## ordered MgAs$_{0.75}$P$_{1.25}$ (#1)
vdW-DF-cx results
remark: doubtful: it includes the strain energy of another functional's geometry
ΔE$_{mix}$ vs. Pna21 MgP$_{2}$ and Pna21 MgAs$_{2}$: 22.75 meV per atom